Calculated properties

According to r²SCAN, HfTi2C(100) (space group Cmmm, #65) has a specific surface energy of 2.0 J/m². According to the study of a defect in HSE06 (with r2SCAN+rVV10's lattice and size correction), interstitial In in InSiTe3 (space group P-31m) has a depth of the deepest CTL from the closest band edge (HSE06 hybrid functional) of 0.44 eV.